Simulation summary

According to rigid-ion Morse (force field), Mg3ZnO4 (Pm-3m, cubic) (-4.5% uniaxial strain along [111]) has a strain energy of 15.89 meV/atom and an axial stress under uniaxial loading (tensile positive) of -11.62 GPa.
At the r²SCAN level, Rb2TeS2 (Cmc21, orthorhombic) (+3% biaxial strain in the (001) plane, other dimensions held) shows a strain energy of 7.637 meV/atom and an average in-plane stress (tensile positive) of 1.140 GPa.
At the PET-OMat-S (machine-learned potential) level, Ag2AsS3 (Imm2, orthorhombic) (-4.5% biaxial strain in the (100) plane) shows a strain energy of 18.46 meV/atom and an average in-plane stress (tensile positive) of -2.769 GPa.
At the PET-MAD-S 1.6 (machine-learned potential) level, Ba2LaNbO6 (C2/m, monoclinic) (+1% uniaxial strain along [100]) shows a strain energy of 0.718 meV/atom and an axial stress under uniaxial loading (tensile positive) of 1.423 GPa.